First-principles data

r²SCAN+U predicts that Co(ClO2)Cl2 (Cmcm, No. 63) has a largest atom-resolved magnetic moment of 2.64 μ_B, a magnetisation μ0M of 0.00 T and a lowest energy among non-FM spin configurations, referenced to FM of -20 meV per magnetic atom.